LDA on r2SCAN+rVV10 geometries run on vacuum-separated HfO2 (001) slab containing 6 cation planes and constructed from the non-centrosymmetric orthorhombic structure (space group Pca2_1), polar direction c, O → 2 F exchanges at a density of 1 per 26 Å² per surface, face signs follow the as-cut polarization (remark: not checked against measurements; the film left that phase as it relaxed, and what it became depends on the search; rough, as the bare film leaves this phase) finished: oxygen-to-fluorine substitution energy of the bare film per O replaced by 2 F (reactant HF, byproduct H2O, negative if favorable) = -2.755 eV
HSE06 on r2SCAN+rVV10 geometries run on vacuum-separated ZrO2 (001) slab containing 8 cation planes and constructed from the non-centrosymmetric orthorhombic structure (space group Pca2_1), P along c, 1 F⁻ adsorbed on the P+ surface and 1 F substituting for O on the P− surface per 27 Å² (remark: not checked against measurements; rough, as the bare film leaves this phase) finished: ΔE per added surface charge pair vs. the bare slab (HF consumed, H2O released, ΔE < 0 is favorable) = -1.281 eV
LDA on r2SCAN+rVV10 geometries run on vacuum-separated Hf0.5Zr0.5O2 (001) slab containing 6 cation planes and constructed from the non-centrosymmetric orthorhombic structure (space group Pca2_1), polar axis c, Hf and Zr in alternate planes, in-plane lattice relaxed, with areas as cut, with 1 × (OH⁻ added on the positive face and H⁺ added on the negative face) per 26 Å² cell (remark: not checked against measurements; rough, as the bare film leaves this phase) finished: E(products) − E(reactants) per pair of charges put on the faces when the bare slab takes up H2O = 0.104 eV